α-cristobalite SiO2(101) with 4.9 single silanols per nm², band of the torsion of OH bonded to Mo (the lower in wavenumber of 2 such; one mode per cell) at the reacting site after the step O-MoCl3(OH)* + H2O → O-MoCl2(OH)2* + HCl (earlier: MoCl5 binds at O-H and loses Cl as HCl, then H2O replaces the grafted group's Cl with OH, releasing HCl), 1.6 nm² cell / rev-vdW-DF2 (remark: not checked against measurements; the product may have lower forms) / IR intensity per cell with the field normal to the surface: 42 km/mol
HfO2(001) (monoclinic, clean surface), C atom (bonded to 3 H and Si, and to Hf of the surface) of intact adsorbed SiMe4, θ = 0.95 nm⁻² / PBEsol ΔSCF on r2SCAN+rVV10 geometries (remark: not checked against measurements; the surface is metastable, as it has a lower form) / core-level C 1s binding-energy shift (relative to C bonded to 3 H and Si in gaseous SiMe4): -0.21 eV